Simulation summary

reaction Ru(cod)(CO)3(g) + 2 CH3CH2OH(g) → Ru(s) + 2 CH3CHO(g) + 4 C2H4(g) + 3 CO(g), cod: 1,5-cyclooctadiene; ωB97M-V with measured sublimation enthalpies (remark: this method missed its lab check); reaction enthalpy at 298 K 3.64 eV
HfO2 in the tetragonal P42/nmc structure with Mg replacing 3.12% of the cations, charge-balanced by vacancies on 1.56% of the O sites, 0% biaxial strain relative to the polar phase's (111) plane, lowest-energy orientation for this phase, one Hf31MgO63 SQS cell; r2SCAN+rVV10 (remark: the tetragonal cell is distorted, and is tetragonal only on average); mean Born effective charge of Mg 2.25 e; mean Born effective charge of Hf 5.18 e; mean Born effective charge of O -2.58 e